Simulation summary

interstitial O in non-crystalline Ga-Zn oxide of metal ratio Ga:Zn = 5:1, site whose q = 0 relaxed structure is a peroxide, Ga–O distances 1.94 and 2.03 Å to one O and 1.91 and 2.08 Å to its partner, n-type limit with EF at the CBM, ½O2 reservoir by HSE06 (relaxed in HSE06) (remark: a learned potential made the glass; not checked against measurements, and a related check on crystals missed; one site in one model; a lower form of another sort isn't counted) => E^f (q = -1) -0.15 eV
SiO2 (amorphous, surface OH: 4.1 nm⁻²), cell's unreacted O-H bonds (2, held in place) around the step O-H* + O-Hf(C5H5)(NMe2)2* → (O)2Hf(C5H5)(NMe2)* + HNMe2 (earlier: HfCp(NMe2)3 binds at O-H and loses NMe2 as HNMe2), simulation cell of 1.5 nm² by PBEsol Born charges (remark: not checked against measurements; one small patch, and a learned potential made the glass; rough, from few k-points) => total infrared stretching intensity before the reaction step, polarised perpendicular to the surface 16 km/mol
gaseous InH2(OH2), name: aquadihydridoindium by ωB97M-V//ωB97X-D3(BJ) (remark: not checked against measurements) => ionisation energy (vertical) 6.94 eV, first adiabatic ionization energy 5.75 eV, vertical electron affinity 0.47 eV, EA (adiabatic, anion made up of loosely associated fragments) 1.51 eV, vertical detachment energy (VDE) of the anion as a loosely bound fragment complex 2.25 eV
reaction Ta(N(CH3)2)5(NH2)* → Ta(N(CH3)2)5* + NH2* on N-terminated ε-TaN(10-11) by harmonic transition-state theory on optB88-vdW//rev-vdW-DF2 (remark: the same calculation in rev-vdW-DF2 missed its lab check on barriers) => log10 of the forward rate coefficient in s⁻¹ at 200 °C 4.7, log10 of the forward rate coefficient in s⁻¹ at 300 °C 6.0, log10 of the forward rate coefficient in s⁻¹ at 400 °C 7.0, 300 °C reverse rate constant per site at unit coverages, log10(k/s⁻¹) -6.3